hexagonal LiCo6P4 in #187 by PET-OMat-S (machine-learned potential) => enthalpy of formation -0.66 eV atom⁻¹
ZnGeCl6 in R-3 by r2SCAN+D3(BJ) (remark: doubtful: it includes the strain energy of another functional's geometry) => enthalpy of formation -1.02 eV atom⁻¹
tetragonal LaHfN2 in #123 by DFT (PBEsol) => enthalpy of formation -1.37 eV atom⁻¹
Nb6AlSiC4 in P-6m2 by DFT (PBE) (remark: doubtful: it includes the strain energy of another functional's geometry) => enthalpy of formation -0.60 eV atom⁻¹
BaLaBi in I4/mmm by PBE+D4 => enthalpy of formation -0.73 eV atom⁻¹
SnIn2Te4 in I-4m2 by PET-OMAD-S (machine-learned potential) => enthalpy of formation -0.18 eV atom⁻¹
wolframite-type ScTaO4 in P2/c by DFT (PBE) => enthalpy of formation -3.20 eV atom⁻¹
monoclinic Mg4TeSeS2 in #8 by MS2 => enthalpy of formation -1.34 eV atom⁻¹